DFT results

formula  symmetry  system  functional  remark  result  expt.
orthorhombic Ta3LaO9  Pnma  neutral Ta antisite on the La site, 52-atom supercell  optB88-vdW  doubtful: the moment doesn't fit the electron count, so bands are partly filled on this k-mesh  calculated largest energy gap near the Fermi level 2.422 eV; calculated electronic gap between occupied and empty levels 0.000 eV  undoped Ta3LaO9 (perovskite): band gap 3.87 eV
monoclinic Ti2HfGeO8  Pm  neutral O vacancy (site 7 of 8), 24-atom supercell  GW (G0W0@r2SCAN)  -  calculated largest energy gap near the Fermi level 2.925 eV; calculated electronic gap between occupied and empty levels 2.355 eV  -
monoclinic Al3GaPSb3  Pm  -  DFT-HSE06  -  calculated largest energy gap near the Fermi level 0.926 eV; calculated electronic gap between occupied and empty levels 0.926 eV  -
In4Al3P6As  R3m  -  DFT-HSE06  -  calculated largest energy gap near the Fermi level 1.872 eV; calculated electronic gap between occupied and empty levels 1.872 eV  -
orthorhombic Cd5Rb2As4  Cmcm  neutral Cd vacancy (site 2 of 3), 44-atom supercell  DFT-HSE06  -  calculated largest energy gap near the Fermi level 0.295 eV; calculated electronic gap between occupied and empty levels 0.000 eV  -
monoclinic Ga2Te2BrI  Cm  -  PBEsol+D3(BJ)  -  calculated largest energy gap near the Fermi level 0.904 eV; calculated electronic gap between occupied and empty levels 0.904 eV  -
SrZrO3  Pnma  -  mTASK  -  calculated largest energy gap near the Fermi level 5.185 eV; calculated electronic gap between occupied and empty levels 5.185 eV  -
LiHFeAsO5  P-1  P substituting for O (site 4 of 5), 1 in 20  r2SCAN+rVV10  not the ground state  calculated largest energy gap near the Fermi level 0.874 eV; calculated electronic gap between occupied and empty levels 0.874 eV  -
monoclinic K2HSBr  P21/m  -  DD-r2SCANH  -  calculated largest energy gap near the Fermi level 6.542 eV; calculated electronic gap between occupied and empty levels 6.542 eV  -
Th2N2S  P-3m1  Br substituting for S, 1 in 6  r2SCAN+rVV10  -  calculated largest energy gap near the Fermi level 1.597 eV; calculated electronic gap between occupied and empty levels 0.000 eV  -
CaC2-III  C2/m  B substituting for C (5-fold site), 1 in 16  DFT-HSE06  -  calculated largest energy gap near the Fermi level 1.699 eV; calculated electronic gap between occupied and empty levels 1.699 eV; total spin magnetic moment of the cell 1 μB; maximum local spin moment 0.371 μB  -
trigonal AlMnTlF6  P312  -  DFT (LDA)  -  calculated largest energy gap near the Fermi level 2.696 eV; calculated electronic gap between occupied and empty levels 2.696 eV  -
monoclinic N2H3I3  P21/m  -  DD-PBE0  -  calculated largest energy gap near the Fermi level 1.633 eV; calculated electronic gap between occupied and empty levels 1.633 eV  -
gamma-InSe  -  Li at the Se position (site 1 of 2), 1 out of 14  DFT-HSE06  -  calculated largest energy gap near the Fermi level 1.173 eV; calculated electronic gap between occupied and empty levels 0.000 eV  undoped InSe (γ, R3m): band gap 1.25 eV (single crystal, 298 K, PL peak energy, exfoliated multilayer flake about 20 nm thick, photoluminescence)
Sr2YSbO6  P21/c  Cl substituting for O (site 3 of 3), 1 in 24  DFT-r2SCAN  -  calculated largest energy gap near the Fermi level 3.012 eV; calculated electronic gap between occupied and empty levels 0.193 eV  -
chalcopyrite ZnSiP2  -  -  SG4  -  calculated largest energy gap near the Fermi level 1.085 eV; calculated electronic gap between occupied and empty levels 1.085 eV  band gap 2.15 eV (chalcopyrite, single crystal, 77 K, pseudodirect, lowest of three valence bands, polarized optical absorption)